Simulation summary

With r²SCAN, we obtain for YZr5 (space group Amm2) a width of the photon-energy range with hyperbolic dispersion of 0.00 eV and an interband ε_2 averaged over 800–2500 nm of 47.
With r²SCAN, we obtain for Sc4Ir7Ge6 (space group Im-3m) a real permittivity ε′ at 633 nm of 22 and an absorptive part ε_2 of the complex permittivity for 633 nm light of 16.